DFT results

Within optB88-vdW//r2SCAN+rVV10, the reaction [C4H9N]H* + Hf(NMe2)4 → [C4H9N]Hf(NMe2)3* + HNMe2 (Hf(NMe2)4 = tetrakis(dimethylamido)hafnium) at a full inhibitor layer of butylamine (bound by BuNH2 → C4H10N* + ½ H2; 6.1 per nm²), less one molecule per cell, on clean (110) facet of W (1.48 nm² of surface per supercell) (remark: not checked against measurements; from a constrained structure, not a true saddle) is found to have an apparent barrier (transition state vs. separated reactants) of 6.63 eV and an activation barrier from the adsorbed state of 7.46 eV.
Within r2SCAN+rVV10, the reaction O-[C6H15Si]* + MoO2Cl2 → O-MoOCl2(O[C6H15Si])* at a full inhibitor layer of butyl(dimethylamino)dimethylsilane (bound by SiMe2(nBu)(NMe2) + H* → SiC6H15* + C2H7N; 2.1 per nm²), less one molecule per cell, on amorphous SiO2 with 4.1 OH per nm² (1.45 nm² cell) (remark: not checked against measurements; an unconfirmed saddle; one patch of a glass that a learned potential made; the slab has a lower form) is found to have an apparent barrier (transition state vs. separated reactants) of 0.83 eV and an activation barrier from the adsorbed state of 1.51 eV.
Within HSE06-D3(BJ)//r2SCAN+rVV10, the reaction O-H* + MoO2Cl2 → O-MoO2Cl* + HCl at a full inhibitor layer of pyridine (bound by pyridine → pyridine*; 0.9 per nm²) on OH-terminated amorphous Al$_2$O$_3$ (7.2 OH nm⁻²) (1.11 nm² of surface per supercell) (remark: not checked against measurements; one patch of a glass that a learned potential made; the slab has a lower form) is found to have an apparent barrier (transition state vs. separated reactants) of -1.06 eV, an activation barrier from the adsorbed state of 0.85 eV and a reaction energy between isolated reactants and isolated products of -1.24 eV.
The reaction RuCpEt(CO)2 → Ru(C5H5)Et(CO)* + CO* (RuCpEt(CO)2 = dicarbonyl(cyclopentadienyl)(ethyl)ruthenium) at a full inhibitor layer of butanethiol (bound by BuSH → C4H9S* + ½ H2; 5.7 per nm²) on clean (0001) facet of Ru (1.57 nm² of surface per supercell) was studied in rev-vdW-DF2//r2SCAN+rVV10 (remark: not checked against measurements; a structure isn't fully relaxed; a surface atom is drawn up, over an unknown barrier; from a constrained structure, not a true saddle; the inhibitors move aside, over an unknown barrier), where its apparent barrier (transition state vs. separated reactants) equals 5.36 eV, its activation barrier from the adsorbed state equals 5.66 eV and its change in transition-state energy due to the inhibitor (inhibited − uninhibited, most favorable site on each) equals 8.01 eV.
Within HSE06-D3(BJ)//r2SCAN+rVV10, the reaction [C4H10N]H* + RuO4 → [C4H10N]ORuO2(OH)* at a full inhibitor layer of butylamine (bound by BuNH2 → C4H11N*; 1.7 per nm²), less one molecule per cell, on amorphous Si3N4 with 4.3 NH2 and 4.3 NH per nm² (1.16 nm² cell) (remark: not checked against measurements; a higher saddle may lie on the way; a lower path may exist; an unconfirmed saddle; its edge-sharing tetrahedra may be unusually reactive; one patch of a glass that a learned potential made; the slab has a lower form) is found to have an apparent barrier (transition state vs. separated reactants) of 0.07 eV.
Within r2SCAN on r2SCAN+rVV10 geometries, the reaction Si-N + H2S → Si-SH + H-N of one molecule with one Si-N bond in hydrogenated amorphous silicon carbonitride (SiCN:H) with 39% H (modelled as Si36N22C28H54) (at one 1.73 Å bond picked as typical, with the attacked Si bonded to 2 N and 2 C, and the leaving N to 1 H and 2 Si at angles of 121° and 123° to the bond) (remark: barely checked against measurements; the glass is a bond-switching model; probably about 0.2 eV too low, to judge by coupled cluster on molecules; the attacked bond doesn't fully break) is found to have a transition-state energy relative to the gas-phase molecule and pristine glass of 1.83 eV and a barrier height from the molecule's lowest-energy configuration adjacent to the bond of 1.84 eV.
The reaction Ru(cymene)(chd) → Ru(chd)* + cymene* (Ru(cymene)(chd) = (1,3-cyclohexadiene)(p-cymene)ruthenium) on bare TiSi$_2$ (C54) (001) (1.57 nm² of surface per supercell) was studied in r2SCAN+rVV10 (remark: this method missed its lab check on barriers; a higher saddle may lie on the way; a lower path may exist; other bonds change too; the saddle covers only part of the step; the saddle may be that of another motion; the slab has a lower form), where its apparent barrier (transition state vs. separated reactants) equals -2.11 eV.
Within optB88-vdW//r2SCAN+rVV10, the reaction SiH2I2 → SiH2I* + I* at a full inhibitor layer of butanethiol (bound by BuSH → C4H9S* + ½ H2; 5.6 per nm²), less one molecule per cell, on bare TiN(100) (1.78 nm² cell) (remark: not checked against measurements; the reference layer relaxed to a lower form; the top may be a constrained point on the way into the layer) is found to have an apparent barrier (transition state vs. separated reactants) of -0.11 eV.
The reaction [C4H9S]* + AlCl3 → Cl* + [C4H9S]AlCl2 at a full inhibitor layer of butanethiol (bound by BuSH → C4H9S* + ½ H2; 6.1 per nm²) on bare Cu(111) (1.48 nm² cell) was studied in rev-vdW-DF2//r2SCAN+rVV10 (remark: not checked against measurements), where its apparent barrier (transition state vs. separated reactants) equals 1.81 eV, its activation barrier from the adsorbed state equals 2.19 eV, its energy of the adsorbed products relative to the separated reactants equals 1.71 eV and its reaction energy between isolated reactants and isolated products equals 0.99 eV.
Within r2SCAN+rVV10, the reaction Si-CH3 + H2 → Si-H + CH4 of one molecule with one Si-CH3 bond in low-k organosilicate glass (SiCOH) with a 1:3 CH3:Si ratio (Si$_{30}$C$_{10}$O$_{55}$H$_{30}$ supercell) (1.83 Å bond selected for a low-energy activated complex, first shell of 3 O and 1 C for the attacked Si, 3 H and 1 Si for the leaving C, Si–C–neighbor angles 107°, 112°, 113°) (remark: barely checked against measurements; the glass is a bond-switching model; other bonds change too; probably about 0.2 eV too low, to judge by coupled cluster on molecules) is found to have a transition-state energy relative to the gas-phase molecule and pristine glass of 2.83 eV and a barrier height from the molecule's lowest-energy configuration adjacent to the bond of 2.91 eV.
Within rev-vdW-DF2//r2SCAN+rVV10, the reaction Ru(tmm)(CO)3 → Ru(tmm)(CO)2* + CO* (Ru(tmm)(CO)3 = tricarbonyl(trimethylenemethane)ruthenium) at a full inhibitor layer of butanethiol (bound by BuSH → C4H9S* + ½ H2; 5.9 per nm²) on bare Mo(110) (1.54 nm² cell) (remark: not checked against measurements; from a constrained structure, not a true saddle; the inhibitors move aside, over an unknown barrier) is found to have an apparent barrier (transition state vs. separated reactants) of 3.32 eV, an activation barrier from the adsorbed state of 3.62 eV and a change in transition-state energy due to the inhibitor (inhibited − uninhibited, most favorable site on each) of 8.07 eV.
The reaction O-H* + HfCp(NMe2)3 → O-Hf(C5H5)(NMe2)2* + HNMe2 (HfCp(NMe2)3 = (cyclopentadienyl)tris(dimethylamido)hafnium) at a full inhibitor layer of ethanol (bound by EtOH + OH* → C2H5O* + H2O; 5.9 per nm²), less one molecule per cell, on amorphous HfO2 with 6.7 OH per nm² (1.19 nm² cell) was studied in HSE06-D3(BJ)//r2SCAN+rVV10 (remark: not checked against measurements; one patch of a glass that a learned potential made), where its apparent barrier (transition state vs. separated reactants) equals 1.23 eV, its activation barrier from the adsorbed state equals 2.25 eV, its change in transition-state energy due to the inhibitor (inhibited − uninhibited, most favorable site on each) equals 2.98 eV, its energy of the adsorbed products relative to the separated reactants equals 1.20 eV and its reaction energy between isolated reactants and isolated products equals 0.06 eV.